With r2SCAN ΔSCF on r2SCAN+rVV10 geometries, we obtain for a surface Ti atom (bonded to 8 Si, and to 2 C of the adsorbate; level with the adsorbate-free surface's top heavy atom) beside intact adsorbed C2H2 on pristine (001) facet of C54-type TiSi2 (coverage 0.64 per nm²) (remark: its lab check passed, but had no case like this; the thin slab distorts; the surface is metastable, as it has a lower form) a core-level Ti 2p3/2 binding-energy shift (relative to the substrate's own line) of 0.34 eV, an initial-state part of the Ti 2p3/2 shift (relative to the substrate's own line) of 0.60 eV and a final-state (screening) part of the Ti 2p3/2 shift (relative to the substrate's own line) of -0.26 eV.